Calculated properties

CrGeMnO$_{6}$ (space group P4$_{2}$nm) (T = 600 K) was studied in r2SCAN+U, where its κ$_{lat}$ (a axis) equals 10 W/(m·K), its κ$_{ph}$ ∥ b equals 10 W/(m·K) and its lattice thermal conductivity along [001] equals 12 W/(m·K).
Within r2SCAN+U, MnCr2TeO8 (space group Cmmm) (at 600 K) is found to have a κ$_{lat}$ (a axis) of 15 W/(m·K), a κ$_{ph}$ ∥ b of 11 W/(m·K) and a lattice thermal conductivity along [001] of 20 W/(m·K).
Mg$_{2}$O$_{8}$Ta$_{2}$V (space group C2/c) (T = 600 K) was studied in r2SCAN+U, where its κ$_{lat}$ (a axis) equals 2.6 W/(m·K), its κ$_{ph}$ ∥ b equals 3.0 W/(m·K) and its lattice thermal conductivity along [001] equals 3.6 W/(m·K).
Within r2SCAN+U, Sr2CoO2Cl2 (space group I4/mmm) (at 300 K) is found to have a lattice thermal conductivity (k$_{L}$) of 3.9 W/(m·K), a monoisotopic lattice thermal conductivity of 3.9 W/(m·K), a polycrystalline lattice thermal conductivity (100 nm grain size) of 3.1 W/(m·K), a lattice contribution to the thermal diffusivity of 1.9 mm²/s, a C$_{V}$ of 2.08 MJ/(m³ K) and an anharmonic phonon linewidth as a percentage of phonon frequency (weighted by heat capacity) of 3.0.
Within r2SCAN, Ge$_{3}$O$_{8}$Si (space group P3$_{2}$21) (T = 300 K) is found to have a lattice thermal conductivity (k$_{L}$) of 5.3 W/(m·K), a monoisotopic lattice thermal conductivity of 5.4 W/(m·K), a polycrystalline lattice thermal conductivity (100 nm grain size) of 3.4 W/(m·K), a lattice contribution to the thermal diffusivity of 2.5 mm²/s, a C$_{V}$ of 2.09 MJ/(m³ K) and an anharmonic phonon linewidth as a percentage of phonon frequency (weighted by heat capacity) of 1.6.
AlHO$_{4}$Si (space group P2$_{1}$/c) (T = 600 K) was studied in r2SCAN, where its κ$_{lat}$ (a axis) equals 6.0 W/(m·K), its κ$_{ph}$ ∥ b equals 5.9 W/(m·K) and its lattice thermal conductivity along [001] equals 9.8 W/(m·K).
Within r2SCAN, AgAlSeS (space group Cc) (at 300 K) is found to have a κ$_{lat}$ (a axis) of 0.89 W/(m·K), a κ$_{ph}$ ∥ b of 0.76 W/(m·K) and a lattice thermal conductivity along [001] of 0.95 W/(m·K).
MnHfSe4 (space group P2/m) (at 300 K) was studied in r2SCAN+rVV10, where its lattice thermal conductivity (k$_{L}$) equals 5.2 W/(m·K), its monoisotopic lattice thermal conductivity equals 5.2 W/(m·K), its polycrystalline lattice thermal conductivity (100 nm grain size) equals 3.2 W/(m·K), its lattice contribution to the thermal diffusivity equals 3.0 mm²/s, its C$_{V}$ equals 1.70 MJ/(m³ K) and its anharmonic phonon linewidth as a percentage of phonon frequency (weighted by heat capacity) equals 1.8.
Within r2SCAN, Bi$_{2}$O$_{7}$Sr$_{2}$ (space group Imma) (T = 300 K) is found to have a κ$_{lat}$ (a axis) of 2.2 W/(m·K), a κ$_{ph}$ ∥ b of 2.4 W/(m·K) and a lattice thermal conductivity along [001] of 1.5 W/(m·K).
Within r2SCAN+rVV10, Bi$_{2}$CaSrZn (space group Cmc2$_{1}$) (T = 300 K) is found to have a lattice thermal conductivity (k$_{L}$) of 1.4 W/(m·K), a monoisotopic lattice thermal conductivity of 1.4 W/(m·K), a polycrystalline lattice thermal conductivity (100 nm grain size) of 1.0 W/(m·K), a lattice contribution to the thermal diffusivity of 1.0 mm²/s, a C$_{V}$ of 1.31 MJ/(m³ K) and an anharmonic phonon linewidth as a percentage of phonon frequency (weighted by heat capacity) of 2.3.
ClO$_{4}$TmW (space group P$\bar{1}$) (T = 300 K) was studied in r2SCAN, where its κ$_{lat}$ (a axis) equals 2.4 W/(m·K), its κ$_{ph}$ ∥ b equals 2.7 W/(m·K) and its lattice thermal conductivity along [001] equals 2.5 W/(m·K).
alpha-CoO$_{6}$V$_{2}$ (T = 300 K) was studied in r2SCAN+U, where its lattice thermal conductivity (k$_{L}$) equals 4.7 W/(m·K), its monoisotopic lattice thermal conductivity equals 4.7 W/(m·K), its polycrystalline lattice thermal conductivity (100 nm grain size) equals 3.9 W/(m·K), its lattice contribution to the thermal diffusivity equals 1.7 mm²/s, its C$_{V}$ equals 2.70 MJ/(m³ K) and its anharmonic phonon linewidth as a percentage of phonon frequency (weighted by heat capacity) equals 3.5.
Ca3(BO3)P (space group P63/mmc) (at 300 K) was studied in r2SCAN, where its lattice thermal conductivity (k$_{L}$) equals 3.4 W/(m·K), its monoisotopic lattice thermal conductivity equals 3.4 W/(m·K), its polycrystalline lattice thermal conductivity (100 nm grain size) equals 2.7 W/(m·K), its lattice contribution to the thermal diffusivity equals 1.8 mm²/s, its C$_{V}$ equals 1.91 MJ/(m³ K) and its anharmonic phonon linewidth as a percentage of phonon frequency (weighted by heat capacity) equals 2.5.
GaPd$_{2}$SbZr$_{2}$ (space group I$\bar{4}$2d) (T = 600 K) was studied in r2SCAN, where its lattice thermal conductivity (k$_{L}$) equals 5.7 W/(m·K), its monoisotopic lattice thermal conductivity equals 5.8 W/(m·K), its polycrystalline lattice thermal conductivity (100 nm grain size) equals 3.9 W/(m·K), its lattice contribution to the thermal diffusivity equals 2.9 mm²/s, its C$_{V}$ equals 2.00 MJ/(m³ K) and its anharmonic phonon linewidth as a percentage of phonon frequency (weighted by heat capacity) equals 0.94.
Ba2Ca2Cu3HgO8 (space group P4/mmm) (at 600 K) was studied in r2SCAN, where its κ$_{lat}$ (a axis) equals 2.4 W/(m·K), its κ$_{ph}$ ∥ b equals 2.4 W/(m·K) and its lattice thermal conductivity along [001] equals 1.1 W/(m·K).
Within r2SCAN+U, FeMnO$_{6}$Sb (space group P4$_{2}$nm) (T = 300 K) is found to have a lattice thermal conductivity (k$_{L}$) of 25 W/(m·K), a monoisotopic lattice thermal conductivity of 25 W/(m·K), a polycrystalline lattice thermal conductivity (100 nm grain size) of 13 W/(m·K), a lattice contribution to the thermal diffusivity of 8.6 mm²/s, a C$_{V}$ of 2.86 MJ/(m³ K) and an anharmonic phonon linewidth as a percentage of phonon frequency (weighted by heat capacity) of 0.86.
pyrochlore O$_{7}$Sm$_{2}$Sn$_{2}$ (T = 300 K) was studied in r2SCAN, where its lattice thermal conductivity (k$_{L}$) equals 5.0 W/(m·K), its monoisotopic lattice thermal conductivity equals 5.1 W/(m·K), its polycrystalline lattice thermal conductivity (100 nm grain size) equals 2.8 W/(m·K), its lattice contribution to the thermal diffusivity equals 2.1 mm²/s, its C$_{V}$ equals 2.45 MJ/(m³ K) and its anharmonic phonon linewidth as a percentage of phonon frequency (weighted by heat capacity) equals 3.0.
Within r2SCAN+rVV10, Mn$_{3}$Si$_{2}$Te$_{6}$ (space group P$\bar{3}$1c) (T = 600 K) is found to have a lattice thermal conductivity (k$_{L}$) of 0.75 W/(m·K), a monoisotopic lattice thermal conductivity of 0.75 W/(m·K), a polycrystalline lattice thermal conductivity (100 nm grain size) of 0.66 W/(m·K), a lattice contribution to the thermal diffusivity of 0.50 mm²/s, a C$_{V}$ of 1.49 MJ/(m³ K) and an anharmonic phonon linewidth as a percentage of phonon frequency (weighted by heat capacity) of 6.5.
CaGa$_{2}$Te$_{4}$ (space group Cccm) (T = 300 K) was studied in r2SCAN+rVV10, where its κ$_{lat}$ (a axis) equals 2.3 W/(m·K), its κ$_{ph}$ ∥ b equals 1.1 W/(m·K) and its lattice thermal conductivity along [001] equals 1.1 W/(m·K).
AlO$_{3}$Sm perovskite (T = 600 K) was studied in r2SCAN, where its lattice thermal conductivity (k$_{L}$) equals 4.6 W/(m·K), its monoisotopic lattice thermal conductivity equals 4.6 W/(m·K), its polycrystalline lattice thermal conductivity (100 nm grain size) equals 3.7 W/(m·K), its lattice contribution to the thermal diffusivity equals 1.3 mm²/s, its C$_{V}$ equals 3.64 MJ/(m³ K) and its anharmonic phonon linewidth as a percentage of phonon frequency (weighted by heat capacity) equals 4.2.
GeMnO$_{6}$Te (space group P$\bar{3}$1c) (T = 600 K) was studied in r2SCAN+U, where its lattice thermal conductivity (k$_{L}$) equals 5.0 W/(m·K), its monoisotopic lattice thermal conductivity equals 5.0 W/(m·K), its polycrystalline lattice thermal conductivity (100 nm grain size) equals 3.9 W/(m·K), its lattice contribution to the thermal diffusivity equals 1.5 mm²/s, its C$_{V}$ equals 3.32 MJ/(m³ K) and its anharmonic phonon linewidth as a percentage of phonon frequency (weighted by heat capacity) equals 2.8.
Within r2SCAN+U, BiCrO$_{6}$W (space group P4$_{2}$nm) (T = 600 K) is found to have a lattice thermal conductivity (k$_{L}$) of 2.3 W/(m·K), a monoisotopic lattice thermal conductivity of 2.3 W/(m·K), a polycrystalline lattice thermal conductivity (100 nm grain size) of 2.1 W/(m·K), a lattice contribution to the thermal diffusivity of 0.74 mm²/s, a C$_{V}$ of 3.11 MJ/(m³ K) and an anharmonic phonon linewidth as a percentage of phonon frequency (weighted by heat capacity) of 6.8.
Within r2SCAN+U, Ca$_{3}$MnO$_{6}$Zn (space group R$\bar{3}$c) (T = 600 K) is found to have a κ$_{lat}$ (a axis) of 1.8 W/(m·K), a κ$_{ph}$ ∥ b of 1.8 W/(m·K) and a lattice thermal conductivity along [001] of 3.0 W/(m·K).
Within r2SCAN, CF$_{2}$Gd$_{2}$ (space group P$\bar{3}$m1) (T = 300 K) is found to have a κ$_{lat}$ (a axis) of 6.7 W/(m·K), a κ$_{ph}$ ∥ b of 6.7 W/(m·K) and a lattice thermal conductivity along [001] of 4.3 W/(m·K).